First-principles data

K2PtF4Cl2 in I4/mmm, No. 139 by r²SCAN → atomic volume 19.2 Å3/atom
Ti2NiGa in P4/mmm by HSE06 → atomic volume 14.2 Å3/atom
MgCdHg2S4 in Pm by HSE06 → atomic volume 25.0 Å3/atom
CdZn4Se4Te in R3m, No. 160, 0.5 GPa by PBEsol → atomic volume 24.3 Å3/atom
Zn4SSe3 in P3m1, No. 156, (0001) plane strained biaxially by -1.5% by r2SCAN+SOC → atomic volume 21.5 Å3/atom
GaAl3PNAs2 in Cm, No. 8 by HSE06 → atomic volume 18.5 Å3/atom
RuPt2AuAl2 intermetallic in P-4m2, No. 115 by optB86b-vdW → atomic volume 17.6 Å3/atom
cesium potassium molybdenum bromide Cs2KMoBr6 in Fm-3m, No. 225 by HSE06 → atomic volume 38.0 Å3/atom